DFT results

Task: estimate the r²SCAN+rVV10 result for the reaction Si-C + HCl → Si-Cl + H-C of one molecule with one Si-C bond in hybrid organosilica glass (SiCOH) with CH2 substituted for one in four bridging oxygens (simulation cell Si32C16O48H32) (at one 1.87 Å bond picked for a low transition state, with the attacked Si bonded to 2 O and 2 C, and the leaving C to 2 H and 2 Si at angles of 109°, 110° and 111° to the bond, with the molecule beside it, before it reacts) (remark: the glass is a bond-switching model).
Answer: Si···C separation of the attacked centre and the leaving atom 1.87 Å, distance between the attacked Si and the Cl of the molecule 3.96 Å, Cl(molecule)–H(transferred) distance 1.31 Å and d(C_leaving–H_transferred) 3.47 Å